DFT results

orthorhombic In3As2Sb (space group Immm), (001) biaxial strain, ε = +3%
functional: r2SCAN
longest center-to-vertex distance in the As coordination polyhedron: 3.020 Å
out-of-plane strain normal to (001): -2.773 %

orthorhombic Al8N2P4SbAs (space group Fmm2), uniaxially strained by +1.5% along [001]
functional: r2SCAN
longest center-to-vertex distance in the As coordination polyhedron: 2.424 Å
strain averaged over the two transverse directions: -0.456 %

monoclinic Ga6PAs5 (space group C2), uniaxially strained by +1% along [100]
functional: HSE06
longest center-to-vertex distance in the As coordination polyhedron: 2.469 Å
strain averaged over the two transverse directions: -0.251 %

Cd2Sn2AsSb3 (space group C2), -0.75% biaxial strain in the (100) plane
functional: r2SCAN
longest center-to-vertex distance in the As coordination polyhedron: 2.663 Å
out-of-plane strain normal to (100): 0.892 %

monoclinic tungsten diarsenide (WAs2) (space group C2/m), (100) biaxial strain, ε = -1.2%
functional: r2SCAN
longest center-to-vertex distance in the As coordination polyhedron: 2.964 Å
out-of-plane strain normal to (100): 0.903 %

monoclinic Sb2As2Te3 (space group Pm), at a pressure of 6 GPa
functional: r2SCAN+D3(BJ)
longest center-to-vertex distance in the As coordination polyhedron: 3.036 Å
volume change: -10.69 %

monoclinic Y6As2SbBi3 (space group C2/m), uniaxially strained by -4.5% along [100]
functional: r2SCAN
longest center-to-vertex distance in the As coordination polyhedron: 2.994 Å
strain averaged over the two transverse directions: 0.853 %

monoclinic AsSb5 (space group Cm), (001) biaxial strain, ε = -0.8%
functional: r2SCAN+D3(BJ)
longest center-to-vertex distance in the As coordination polyhedron: 2.705 Å
out-of-plane strain normal to (001): 1.090 %